4H-SiC, P(Si)–Mg(Si), 4H polytype, charge +1, spin 1, on the quasi-cubic site of Si and the quasi-cubic site of Si, about C1 symmetry, nucleus: Si with 4 C at 1.85 to 1.88 Å, 1.85 Å from the atom with the most spin
functional: PBEsol on HSE06 geometries
Voronoi spin population of the atom: 0.008 electrons

monoclinic HfO2 (P21/c), Ca on Hf's site next to F on O's site, charge 0, spin 1/2, on the O site with 3 Hf at a mean 2.08 Å, about C1 symmetry, nucleus: Hf with 7 O at 1.98 to 2.30 Å, 2.12 Å from the atom with the most spin
functional: DD-PBE0 on HSE06 geometries
remark: this charge is never the stable one
Voronoi spin population of the atom: -0.011 electrons